Calculated properties

We ran r2SCAN+rVV10 on a free-standing (111) film of 5 cation layers cut from polar orthorhombic (Pca21) ZrO2 (polar axis c, in-plane lattice relaxed, with areas as cut, bare) (remark: not checked against measurements) and found that its effective coordination number (ECN) in cation layer 1, counting from the positively polarised face is 5.5, its effective coordination number (ECN) in cation layer 2, counting from the positively polarised face is 6.7, its effective coordination number (ECN) in cation layer 3, counting from the positively polarised face is 6.6, its effective coordination number (ECN) in cation layer 4, counting from the positively polarised face is 6.6 and its effective coordination number (ECN) in cation layer 5, counting from the positively polarised face is 5.6.
We ran r2SCAN+rVV10 on an isolated HfO₂(100) slab of 5 cation layers cleaved from the bulk polar orthorhombic Pmn21 phase (Miller indices referred to a 3.4 × 5.1 × 3.8 Å cell, clean surface) (remark: not checked against measurements) and found that its mean effective coordination number CN_eff for cation plane 1 from the top surface and its counterpart from the bottom surface is 4.9, its mean effective coordination number CN_eff for cation plane 2 from the top surface and its counterpart from the bottom surface is 6.5 and its mean effective coordination number CN_eff for cation plane 3 from the top surface and its counterpart from the bottom surface is 6.7.